ordered Ga2Se1.5Te1.5 (Cm)
functional: GGA-PBEsol
ΔHf: -0.40 eV per atom

ordered Rb1.5KLi0.5Bi (R-3m)
functional: GGA-PBEsol
ΔHf: -0.39 eV per atom